DFT results

HSE06 hybrid DFT run on sodium lithium lanthanum phosphide (NaLi₂LaP₂) (No. 164), (112̄0) slab, 10.7 Å thick film finished: computed band gap = 1.55 eV
r²SCAN+SOC run on Sc₅As₄S (No. 87) finished: computed band gap = 0.00 eV
HSE06 hybrid DFT run on (112̄0) HgSbAs surface (No. 156), 21.8 Å thick film finished: computed band gap = 0.00 eV
HSE03 run on hafnium titanium chromium nitride (Hf₂Ti₂CrN₄) (No. 8) finished: computed band gap = 0.00 eV
TASK run on magnesium mercury sulfide (MgHgS₂) (No. 33), (100) slab, 3.5 Å thick film finished: computed band gap = 3.24 eV
HSE06 hybrid DFT run on strontium tin fluoride (SrSnF₆) (No. 225), (001) slab, 17.5 Å thick film finished: computed band gap = 7.44 eV
HSE06 hybrid DFT run on MnNi₃ intermetallic (No. 194) finished: computed band gap = 0.00 eV; vs expt.: MnNi3 (ordered fcc, Pm-3m): band gap = 0 eV (metallic, no gap)
HSE06 hybrid DFT run on Mn (P63/mmc), (0001) surface, 4.0 Å film finished: computed band gap = 0.00 eV; vs expt.: bulk Mn (phase not stated): band gap = 0 eV (a metal, no gap)
PBEsol+SOC run on LaCo₂ intermetallic (No. 191), (112̄0) slab, 5.8 Å thick film finished: computed band gap = 0.00 eV
HSE06@PBE run on Sr₂Si (distrontium silicide) (No. 62) finished: computed band gap = 0.81 eV
r²SCANh run on AlGaTe5 (Cmc21) finished: computed band gap = 1.40 eV
r2SCAN meta-GGA run on Hf₃V intermetallic (No. 225) finished: computed band gap = 0.00 eV